## In3 Ir1 La3 Sn2 [P31m, trigonal]
r²SCAN results
density of states within about 0.4 eV of the Fermi level: 0.366 states/eV per atom

## TaNb6In [Pm-3], neutral Nb-on-Ta antisite, 32-atom cell
r²SCAN results
density of states within about 0.4 eV of the Fermi level: 0.936 states/eV per atom

## Au1 Bi2 Mg6 [P-62m, hexagonal]
PBEsol results
density of states within about 0.4 eV of the Fermi level: 0.268 states/eV per atom

## Fe1 Ge1 Nb1 Sc1 Si1 [Cm, monoclinic]
r²SCAN results
density of states within about 0.4 eV of the Fermi level: 0.691 states/eV per atom
energy of mixing from ScNbFeSi2 and ScNbFeGe2 in the C2/m structure: 3.525 meV/atom

## Nb1 S3 Se1 W1, neutral Se_{S} (site 2 of 3) in a sheet, 36-atom cell
rMS-RPBEl results
density of states within about 0.4 eV of the Fermi level: 0.416 states/eV per atom

## Co1 Pt2 [I4₁/amd, tetragonal]
PBEsol results
density of states within about 0.4 eV of the Fermi level: 1.145 states/eV per atom
spin polarisation near the Fermi level: -43.20 %
largest spin moment on one atom: 1.936 μB

## SrFeGa4 [Pmma], Al substituting for Ga (4-fold site), 1 in 16
r²SCAN results
density of states within about 0.4 eV of the Fermi level: 0.408 states/eV per atom
spin polarisation near the Fermi level: -36.36 %
largest spin moment on one atom: 1.913 μB

## Ge1 Pd2 [P31m, trigonal], Pt_{Ge} (site 2 of 2), 1 in 9
PBEsol results
remark: doubtful: it relaxed to a cell whose proportions differ from the given one's by over 8%
density of states within about 0.4 eV of the Fermi level: 0.406 states/eV per atom

## In7 Y1 [Fm-3m, cubic], Cd_{In} (next to 10 In and 2 Y), 1 in 28
HSE06 results
density of states within about 0.4 eV of the Fermi level: 0.425 states/eV per atom

## Ag2 Ca1 Sr2 [P4/mbm, tetragonal], neutral V_{Ca}, 30-atom cell
r²SCAN+D4 results
density of states within about 0.4 eV of the Fermi level: 0.641 states/eV per atom

## Ag1 Al9 Cu1 Pt1 [P4mm, tetragonal], Ga_{Al} (site 9 of 9), 1 in 36
HSE06 results
density of states within about 0.4 eV of the Fermi level: 0.258 states/eV per atom

## Zr4InC2Se [P-6m2], neutral Zr vacancy (site 2 of 2), 32-atom cell
LDA results
density of states within about 0.4 eV of the Fermi level: 0.394 states/eV per atom

## As1 Ge1 Sc4 Te2 [P2/m, monoclinic]
SOGGA11 results
density of states within about 0.4 eV of the Fermi level: 0.344 states/eV per atom

## Cr2GaC MAX phase [P63/mmc], Co substituting for Ga, 1 in 8
HSE06 results
remark: doubtful: the cell isn't fully relaxed
density of states within about 0.4 eV of the Fermi level: 0.278 states/eV per atom
spin polarisation near the Fermi level: -10.00 %
net spin moment of the cell: 38.95 μB
largest spin moment on one atom: 2.570 μB

## Au1 Cu1 In1 Sn3 [P3m1, trigonal], neutral V_{Au} (next to 1 Au, 1 Cu and 6 Sn), 36-atom cell
BEEF-vdW results
density of states within about 0.4 eV of the Fermi level: 0.397 states/eV per atom

## ZrPd2 [I4/mmm], neutral Pd vacancy, 27-atom cell
MS0 results
density of states within about 0.4 eV of the Fermi level: 0.542 states/eV per atom

## Al1 Mg5 Pt6 [Immm, orthorhombic]
HSE06 results
density of states within about 0.4 eV of the Fermi level: 0.174 states/eV per atom

## Ca3Cu2O5 [Immm]
PBEsol results
density of states within about 0.4 eV of the Fermi level: 0.190 states/eV per atom

## Cu2Sb-type MnAlGe, In_{Al}, 1 in 8
HISS results
density of states within about 0.4 eV of the Fermi level: 0.261 states/eV per atom
spin polarisation near the Fermi level: -8.67 %
net spin moment of the cell: 30.7 μB
largest spin moment on one atom: 4.101 μB

## Co4 Ge1 Mo4 Si3 [C2, monoclinic]
MS-B86bl results
density of states within about 0.4 eV of the Fermi level: 0.648 states/eV per atom

## Cd4SSe3 [C2/m], neutral Se vacancy (site 1 of 2), 32-atom cell
r²SCAN+D3(BJ)-ATM results
density of states within about 0.4 eV of the Fermi level: 0.110 states/eV per atom

## Ga3Al2P3Sb2 [R3m]
rVV10 results
density of states within about 0.4 eV of the Fermi level: 0.050 states/eV per atom

## PdCoO₂ delafossite, Ni_{Co}, 1 in 7
r²SCAN results
density of states within about 0.4 eV of the Fermi level: 0.242 states/eV per atom
spin polarisation near the Fermi level: 32.26 %
net spin moment of the cell: 1.66 μB
largest spin moment on one atom: 1.315 μB

## B1 Pt2 [P6₃/mmc, hexagonal]
SOGGA results
density of states within about 0.4 eV of the Fermi level: 0.513 states/eV per atom